At the DFT-r2SCAN level, an O atom (bonded to 3 Ga and 1 Zn; to 2 Ga and 1 Zn without the defect; 3.28 Å from the defect) at an O vacancy (charge 0; the missing O was bonded to 2 Ga and 1 Zn; nearest metals Ga at 1.5 Å, Ga at 1.7 Å, Ga at 3.5 Å, Ga at 3.6 Å and Zn at 3.6 Å) in amorphous Ga-Zn oxide (Ga:Zn = 1:1) (remark: such values missed their lab check; a learned potential made the glass; includes a lasting rearrangement of the glass) shows a ¹⁷O NMR quadrupolar coupling parameter C_Q of -1.34 MHz and an EFG asymmetry parameter η of 0.51.

At the LAK on r2SCAN geometries level, an O atom (bonded to 4 Zn; 3.64 Å from the defect) at interstitial H (charge +1; as a hydroxyl; nearest metals Zn at 2.4 Å, Zn at 2.4 Å, Zn at 2.5 Å, Zn at 2.6 Å and Zn at 2.8 Å) in amorphous Ga-Zn mixed oxide with a molar Ga-to-Zn ratio of 1:5 (remark: such values missed their lab check; a learned potential made the glass; includes a lasting rearrangement of the glass) shows a ¹⁷O NMR quadrupolar coupling parameter C_Q of 1.44 MHz.

According to LAK on r2SCAN geometries, an O atom (bonded to 1 In, 1 Ga and 1 Zn; 2.65 Å from the defect) at an O vacancy (charge 0; the missing O was bonded to 2 In, 1 Ga and 1 Zn; nearest metals Zn at 1.7 Å, Ga at 2.0 Å, In at 2.4 Å, In at 2.6 Å and Ga at 3.2 Å) in amorphous In-Ga-Zn-O (In:Ga:Zn = 4:1:1) (remark: such values missed their lab check; a learned potential made the glass) has a ¹⁷O NMR quadrupolar coupling parameter C_Q of 5.22 MHz.

At the HSE06 on r2SCAN geometries level, an O atom (bonded to 2 In and 2 Zn; 3.28 Å from the defect) at an O vacancy (charge +2; the missing O was bonded to 1 In, 1 Ga and 1 Zn; nearest metals Ga at 1.8 Å, Zn at 2.1 Å, In at 2.4 Å, Zn at 3.3 Å and In at 3.4 Å) in amorphous In-Ga-Zn oxide (In:Ga:Zn = 5:1:3) (remark: such values missed their lab check; a learned potential made the glass) shows a ¹⁷O NMR quadrupolar coupling parameter C_Q of 3.62 MHz.

At the LAK on r2SCAN geometries level, an O atom (bonded to 3 In and 1 Zn; 2.91 Å from the defect) at an O vacancy holding one H (charge -1; as H on metal; the missing O was bonded to 4 In; nearest metals In at 1.7 Å, In at 2.4 Å, In at 2.4 Å, In at 2.8 Å and Zn at 3.4 Å) in amorphous In-Zn mixed oxide with a molar In-to-Zn ratio of 5:1 (remark: such values missed their lab check; a learned potential made the glass; metals trap two of the electrons, and in HSE06 such forms are almost never as stable as charge +1) shows a ¹⁷O NMR quadrupolar coupling parameter C_Q of -2.12 MHz.

At the LAK on r2SCAN geometries level, an O atom (bonded to 4 Zn; 3.01 Å from the defect) at interstitial H (charge -1; as H on metal; nearest metals Zn at 1.6 Å, Zn at 1.9 Å, In at 2.2 Å, Zn at 3.0 Å and Zn at 3.1 Å) in amorphous In-Zn mixed oxide with a molar In-to-Zn ratio of 1:3 (remark: such values missed their lab check; a learned potential made the glass; usually not the lowest form at this charge) shows a ¹⁷O NMR quadrupolar coupling parameter C_Q of -1.79 MHz.

At the HSE06 on r2SCAN geometries level, an O atom (bonded to 2 Ga and 1 Zn at 1.85 to 1.95 Å) in amorphous Ga-Zn mixed oxide with a molar Ga-to-Zn ratio of 2:1 (sample 4, generated by quenching, no defect introduced) (remark: such values missed their lab check; a learned potential made the glass) shows a ¹⁷O NMR quadrupolar coupling parameter C_Q of 6.03 MHz.

According to HSE06 on r2SCAN geometries, an O atom (bonded to 3 Ga; 2.32 Å from the defect) at an O vacancy (charge +2; the missing O was bonded to 4 Ga; nearest metals Ga at 2.0 Å, Ga at 2.1 Å, Ga at 2.3 Å, Ga at 2.4 Å and Ga at 3.6 Å) in amorphous Ga-Zn mixed oxide with a molar Ga-to-Zn ratio of 5:1 (remark: such values missed their lab check; a learned potential made the glass) has a ¹⁷O NMR quadrupolar coupling parameter C_Q of 6.77 MHz.